Simulation summary

Compound, Space group, Case, Method, Remark, Result
orthorhombic TaGeW₂Si₂, Amm2, -, TM, -, density of states within about 0.2 eV of the Fermi energy 0.568 states/eV per atom
FePtNiSi3, Pmm2, -, DFT (PBEsol), -, density of states within about 0.2 eV of the Fermi energy 0.656 states/eV per atom
cubic intermetallic Pd₃Al, Pm3̄m, on the lattice of Pd3Sn, LAK, -, density of states within about 0.2 eV of the Fermi energy 0.814 states/eV per atom; avg. Fermi velocity vF 3.427 10⁵ m/s
monoclinic W₂ReS₃Se₃, Cm, -, rVV10, -, density of states within about 0.2 eV of the Fermi energy 0.550 states/eV per atom
monoclinic intermetallic Co₄NiPt₄Cu, Cm, -, HSE06 hybrid DFT, -, density of states within about 0.2 eV of the Fermi energy 0.339 states/eV per atom; spin polarization ratio near the Fermi energy -20.39 %; largest atomic spin magnetic moment 2.306 Bohr magnetons
hexagonal intermetallic K₂Cd, P6/mmm, on the lattice of K2Ag, SCAN+rVV10, doubtful, density of states within about 0.2 eV of the Fermi energy 0.772 states/eV per atom; avg. Fermi velocity vF 4.886 10⁵ m/s
tetragonal VTl₂F₄ (vanadium thallium fluoride), I4/mmm, -, BEEF-vdW, -, density of states within about 0.2 eV of the Fermi energy 0.248 states/eV per atom; spin polarization ratio near the Fermi energy 82.99 %; largest atomic spin magnetic moment 2.615 Bohr magnetons
tetragonal CaCu₆As₂ (calcium copper arsenide), P4/mmm, -, AM05, -, density of states within about 0.2 eV of the Fermi energy 0.329 states/eV per atom
orthorhombic TaCo₃Si₅ (tantalum cobalt silicide), Imm2, -, MS-PBEl, -, density of states within about 0.2 eV of the Fermi energy 0.386 states/eV per atom
tetragonal Ba₂ScSe₄ (barium scandium selenide), I4/mmm, -, TM, "doubtful: the average over energy may be far from the value at the Fermi level itself, and can even change the other way", density of states within about 0.2 eV of the Fermi energy 1.033 states/eV per atom
trigonal intermetallic Ca₂PdAu₃In₂, P3m1, at 1 GPa, DFT (PBEsol), -, density of states within about 0.2 eV of the Fermi energy 0.471 states/eV per atom
tetragonal UFe₂Ge₂ (uranium iron germanide), I4/mmm, -, PBEsol+SOC, -, density of states within about 0.2 eV of the Fermi energy 1.200 states/eV per atom; largest atomic spin magnetic moment 1.129 Bohr magnetons; maximum on-site orbital magnetic moment (absolute value) 1.586 Bohr magnetons